DFT results

| formula | symmetry | case | theory | remark | result |
|---|---|---|---|---|---|
| SrCu2Ga | Fm-3m | - | r2SCAN | - | spin polarization P of the electric current (P < 0 for minority spin) 0.00 %; minimum plasma frequency over all directions 5.84 eV; largest principal plasma frequency 5.84 eV; product of bulk resistivity and electron mean free path 10.5 10⁻¹⁶ Ω m²; (ρλ)_min (best transport axis) 10.5 10⁻¹⁶ Ω m²; ρλ along the worst axis 10.5 10⁻¹⁶ Ω m² |
| W3Mo4 | I4/mmm | (110) slab | r2SCAN | - | E_surf 3.24 J/m^2 |
| SiSe | P21/c | temperature: 300 | Boltzmann equation in r2SCAN+rVV10 | - | orientation-averaged phonon thermal conductivity at 300 K from r²SCAN Boltzmann transport calculations 8.64 W/m·K; smallest principal value of the lattice thermal conductivity tensor at 300 K calculated with the r²SCAN functional 1.03 W/m·K; max/min LTC anisotropy at 300 K (DFT-r2SCAN + BTE) 14.45; average frequency-normalised phonon linewidth at 300 K (Boltzmann transport, r2SCAN) 1.06 %; fraction of the phonon thermal conductivity carried by interband tunneling at 300 K (r2SCAN BTE) 1.17 % |
| Fe5(PO4)4 | P-1 | - | r2SCAN+U | - | G 44 GPa; Young's modulus 111 GPa |
| Ca2Cu7Al3 | P2/m | - | r2SCAN | - | ħω_p (r²SCAN) 5.83 eV; r2SCAN resistivity of a square wire of width 8 nm at 300 K 14.6 μΩ cm; Ziman resistivity ρ_e-ph at T = 77 K (r²SCAN) 1.69 μΩ cm; Drude relaxation time at 300 K 12.4 fs; temperature coefficient of the phonon-limited resistivity at 300 K in r2SCAN 0.370 % per K; ρ_max/ρ_min over crystal directions in r2SCAN 1.89 |
| Ba3Sn2O7 | I4/mmm | - | r2SCAN+rVV10 | - | K_0 131 GPa |
| MoP2O7 | C2 | - | r2SCAN+U | - | K_0 128 GPa |
| Sc4Ni4Ge7 | I4/mmm | (110) slab, spin-restricted | r2SCAN | - | E_surf 1.47 J/m^2 |
| NiMn2Ti3(PO4)6 | R3 | - | r2SCAN+U | without scattering by spins | κ_L along a at 300 K (BTE, r2SCAN+U) 2.43 W/m·K; b-axis κ_L at 300 K from the phonon BTE with r2SCAN+U 2.43 W/m·K; phonon thermal conductivity in the c direction at 300 K from the BTE with r2SCAN+U force constants 2.12 W/m·K; lattice thermal conductivity along the most conductive direction at 300 K (BTE, r2SCAN+U) 2.43 W/m·K; average lattice thermal conductivity of the isotopically pure crystal at 300 K (BTE, r2SCAN+U) 2.33 W/m·K |
| inverse Heusler Fe2CoSi | F-43m | (210) slab | r2SCAN | - | electron work function 4.34 eV |
| AlCl3 | C2/m | - | r2SCAN+rVV10 | - | mean atomic volume 28.0 A^3/atom |
| Sb4SeS2 | R-3m | - | r2SCAN+rVV10 | - | E_form -0.15 eV atom⁻¹ |
| Ga2TiO5 | Cmcm | - | HSE06 | - | theoretical lowest direct bandgap 4.72 eV |
| Ba2MnTe3 | Pnma | - | HSE06 | - | theoretical lowest direct bandgap 2.06 eV |
| TiVCu | P4/nmm | (102) slab | r2SCAN | - | E_surf 2.27 J/m^2 |
| Ca2NiPd2 | Immm | (011) slab, spin-restricted | r2SCAN | - | E_surf 1.01 J/m^2 |